First-principles data

diffusion of Cl through the fcc Ag lattice by GGA-PBEsol (remark: the same calculation in r2SCAN missed its lab check) => migration barrier of the pair of substitutional Cl and a vacancy on Ag sites 0.84 eV, migration barrier of the Cl interstitial or interstitialcy 0.27 eV